When CrAg5F8 (P2_1/c, monoclinic) is calculated with r2SCAN meta-GGA, the modulus of elasticity in shear is 7 GPa and the elastic modulus is 20 GPa.
We ran r2SCAN meta-GGA on SnGaNi (F-43m, cubic) and found that its modulus of elasticity in shear is 45 GPa and its elastic modulus is 118 GPa.
When Ni3Sc (Cmcm, orthorhombic) is calculated with r2SCAN meta-GGA, the modulus of elasticity in shear is 72 GPa and the elastic modulus is 188 GPa.
We ran r2SCAN+D4 on NbBi6O8Cl7 (P2_1/m, monoclinic) and found that its modulus of elasticity in shear is 29 GPa and its elastic modulus is 72 GPa.